Simulation summary

amorphous oxide of Ga and Zn in the atomic ratio 1:5, Zn atom (neighbours O at 1.94, 2.03, 2.05 and 2.18 Å; nearest metal Zn at 2.94 Å; 5.17 Å from the defect) at an O vacancy holding one H (charge 0; as H on metal; the missing O was bonded to 2 Ga and 1 Zn; nearest metals Ga at 1.8 Å, Ga at 1.8 Å, Zn at 1.9 Å, Zn at 3.3 Å and Zn at 3.4 Å) | r2SCAN meta-GGA (remark: a learned potential made the glass; it may ionize in a larger cell; this form is never the stable one in HSE06) | s-channel spin population in the atom's projector augmented-wave sphere: 0.003 electrons | p-orbital spin population in the atom's PAW sphere: 0.002 electrons | d-projected spin population within the atomic PAW sphere: 0.002 electrons
perovskite CdZrO3, stress-free, space group R3c, pseudocubic axes a ≤ b ≤ c | DFT (PBEsol) (remark: the same calculation in r2SCAN+rVV10 missed its lab check) | soft-mode fraction of the ionic dielectric constant along a: 0.15 | Δε_soft/ε_ion along b: 0.15
unpassivated GaAs(110) surface, etch step *Ga + *AsH2 + HCl(g) → *Ga-Cl + AsH3(g) (HCl turning AsH2 into AsH3; once the site has reacted with 2 HCl), 1.35 nm² surface cell | transition-state theory on HSE06-D3(BJ)//r²SCAN+rVV10 (remark: not checked against measurements; a lower path may exist; the products lie above the transition state) | log10 of the rate of passage through the TS in s⁻¹ per free site from the gas-phase reactant at 1 Torr and 25 °C: -1.7 | log10 of the rate of passage through the TS in s⁻¹ per free site from the gas-phase reactant at 1 Torr and 250 °C: 0.3 | log10 of the rate of passage through the TS in s⁻¹ per free site from the gas-phase reactant at 1 Torr and 600 °C: 1.6 | log₁₀ of the surface reaction rate constant k (s⁻¹) from the adsorbed state at 25 °C: -1.0 | log₁₀ of the surface reaction rate constant k (s⁻¹) from the adsorbed state at 250 °C: 5.0 | log₁₀ of the surface reaction rate constant k (s⁻¹) from the adsorbed state at 600 °C: 8.2
Ge, substitutional B dopant (B_{Ge}), q = -1 | PBEsol (partly with r²SCAN force constants) + T-matrix (remark: not checked against measurements; from a small supercell, whose images affect the defect strongly; the host's gap nearly or wholly closes in this functional) | ν_res, lowest resonant scattering frequency of phonons, sharp or broad, from phase shifts: 3.5 THz
an O vacancy with added H near the interface of HfO2 on Si(001), 6.5 Å into the amorphous HfO2 from interface 1, the upper (001) face of Si against HfO2 | HISS (remark: one site in one model; one charge is only metastable; the passivant doesn't stay bonded at the defect; its depth differs with its charge; the same calculation in HSE06 missed its lab check) | (+2/+1) charge transition level above the Si VBM: -0.84 eV
amorphous HfSiO4, reaction Si-O + NH3 → Si-NH2 + H-O of one molecule with one Si-O bond, at one 1.62 Å bond picked as typical, with the attacked Si bonded to 4 O, and the leaving O to 2 Si at an angle of 138° to the bond, before the molecule comes | r²SCAN+rVV10 (remark: a learned potential made the glass) | Bader charge on the attacked Si atom: 3.26 e | Bader charge on the leaving O atom: -1.63 e
(2×2)-O/Ru(0001) (0.25 ML, hcp hollow), Cl atom (in Cl4W; bonded to W, and to Ru of the surface) of reacted WCl6 (split into Cl4W (on O and Ru) and 2 × Cl (on Ru)), adsorbed at a surface density of 0.99 × 10¹⁴ per cm² | PBEsol ΔSCF on r²SCAN+rVV10 geometries (remark: not checked against measurements; other products may be lower) | Cl 2p3/2 BE shift (after adding the work function of the surface without adsorbates, reference: Cl attached to W in WCl6 vapor): -1.21 eV
reaction Mo((CH3)3CN)2(N(CH3)2)2* → Mo((CH3)3CN)(N(CH3)2)2* + (CH3)3CN* on Si-terminated tetragonal MoSi2(112) precovered with 3.6 I per nm², surface cell area 1.65 nm² | RPBE//rev-vdW-DF2 (remark: the surface itself rearranges; the clean surface was searched harder than the layer; it binds differently on the clean surface; the clean surface's value is doubtful) | transition-state destabilization relative to the clean surface, both energies referenced to the gas (positive = less stable): 2.38 eV
a-In–Ga–Zn–O with cation ratio In:Ga:Zn = 1:1:2, O atom (bonded to 2 In and 1 Zn at 1.96 to 2.07 Å), melt-quench model no. 8, without defects | r²SCAN with semicore states (remark: such values missed their lab check; a learned potential made the glass) | C_Q (e²qQ/h) of ¹⁷O: 3.81 MHz
H/Si(100)-(2×1) at 1 ML coverage (one H on each dimerized Si), band of the C-C stretch of CH bonded to two C (mixed with the bend of CH bonded to two C; the 2nd highest in wavenumber of 4 such; one mode per cell) at the reacting site after the step Si-H* + SiPh(OMe)3 → Si-SiPh(OMe)2* + MeOH, cell area 1.2 nm² | r²SCAN+rVV10 (remark: not checked against measurements; the product may have lower forms) | infrared intensity per cell for polarization perpendicular to the surface: 0.0 km/mol
bare Cu2O(111), C atom (in C13H17HfO; bonded to H, 2 C and Hf; one of 8 alike) of reacted Hf(MeCp)2Me(OMe) (split into C13H17HfO (on O) and CH3 (on Cu)), coverage 0.81 per nm² | r²SCAN on r²SCAN+rVV10 geometries (remark: another termination may be more stable; the surface is metastable, as it has a lower form; includes a rearrangement of the slab; other products may be lower) | ground-state q_Bader(C): -0.15 e | Bader charge of C with the core hole (hole charge included): -1.29 e | number of electrons gained by the adsorbate on core-hole formation from Bader analysis, which overestimates the charge transfer: 0.18 | initial-state C 1s CLS range over like atoms (max − min): 0.26 eV
a-In–Ga–Zn–O with cation ratio In:Ga:Zn = 3:2:1, Ga atom (bonded to 4 O; 3.13 Å from the defect) at an O vacancy with one H 2.9 Å away (charge -1; as H on metal; the missing O was bonded to 1 In, 1 Ga and 2 Zn; the metals nearest to the vacant site are Ga at 1.7 Å, In at 1.9 Å, Zn at 2.2 Å, Zn at 2.3 Å and In at 3.6 Å) | r2SCAN meta-GGA (remark: such values missed their lab check; a learned potential made the glass; it may ionize in a larger cell; metals trap two of the electrons, and in HSE06 such forms are almost never as stable as charge +1; the sign means little, as η is near 1) | ⁷¹Ga quadrupolar coupling constant C_Q: 15.4 MHz | quadrupolar asymmetry: 0.91